At the r²SCAN+rVV10 level, a free-standing GeO2(101) thin film (rutile, P42/mnm, 6 cation layers) (2×1 supercell, 2 HCl adsorbed on each surface per 46 Å² cell) (remark: not checked against measurements) shows an average bond length d_avg in cation layer 1 from the surface (mean of both sides of the slab) of 1.913 angstrom, an average bond length d_avg in cation layer 2 from the surface (mean of both sides of the slab) of 1.890 angstrom and an average bond length d_avg in cation layer 3 from the surface (mean of both sides of the slab) of 1.888 angstrom. At the r²SCAN+rVV10 level, a free-standing (110) film of 6 cation layers cut from tetragonal (P42/nmc) HfO2 (indexed on a 3.6 × 3.6 × 5.2 Å cell, with 2 × (O replaced by NH) on each face per 26 Å² cell) (remark: not checked against measurements; it may have no barrier to the lower form; only metastable) shows an average bond length d_avg in cation layer 1 from the surface (mean of both sides of the slab) of 2.121 angstrom, an average bond length d_avg in cation layer 2 from the surface (mean of both sides of the slab) of 2.149 angstrom and an average bond length d_avg in cation layer 3 from the surface (mean of both sides of the slab) of 2.143 angstrom. At the r²SCAN+rVV10 level, an isolated slab with 2 metal-atom layers built from bulk ferroelectric Pca21 Hf0.5Zr0.5O2 in the (111) orientation (4 H2O adsorbed per side and 1 H⁺ moved to the negative side from the positive side for every 45 Å², alternately stacked Hf and Zr planes, polar direction parallel to c) (remark: not checked against measurements) shows an average bond length in cation layer 1 from the positive polar surface of 2.146 angstrom and an average bond length in cation layer 2 from the positive polar surface of 2.139 angstrom. At the r²SCAN+rVV10 level, an isolated slab with 6 metal-atom layers built from bulk ferroelectric Pca21 ZrO2 in the (001) orientation (bulk P ∥ c, 1×2 cell, 1 × [F⁻(ads) on the +P face, substitutional F_O on the −P face] per 53 Å² cell) (remark: not checked against measurements) shows an average bond length in cation layer 1 from the positive polar surface of 2.074 angstrom, an average bond length in cation layer 2 from the positive polar surface of 2.147 angstrom, an average bond length in cation layer 3 from the positive polar surface of 2.136 angstrom, an average bond length in cation layer 4 from the positive polar surface of 2.157 angstrom, an average bond length in cation layer 5 from the positive polar surface of 2.159 angstrom and an average bond length in cation layer 6 from the positive polar surface of 2.066 angstrom. According to r²SCAN+rVV10, a free-standing (101) film of 6 cation layers cut from rutile (P42/mnm) TiO2 (2×1 cell, with 2 × (O replaced by NH) on each face per 50 Å² cell) (remark: not checked against measurements) has an average bond length d_avg in cation layer 1 from the surface (mean of both sides of the slab) of 1.909 angstrom, an average bond length d_avg in cation layer 2 from the surface (mean of both sides of the slab) of 1.926 angstrom and an average bond length d_avg in cation layer 3 from the surface (mean of both sides of the slab) of 1.947 angstrom. According to r²SCAN+rVV10, an unsupported slab model of β-Ga2O3(010) built from 5 cation layers of the C2/m crystal (bare slab, Miller indices for a 12.2 × 3.0 × 5.8 Å cell) (remark: not checked against measurements; it may have no barrier to the lower form; only metastable) has an average bond distance in metal layer 1 counting from the face with the higher vacuum energy of 1.834 angstrom, an average bond distance in metal layer 2 counting from the face with the higher vacuum energy of 1.890 angstrom, an average bond distance in metal layer 3 counting from the face with the higher vacuum energy of 1.936 angstrom, an average bond distance in metal layer 4 counting from the face with the higher vacuum energy of 1.935 angstrom and an average bond distance in metal layer 5 counting from the face with the higher vacuum energy of 1.833 angstrom.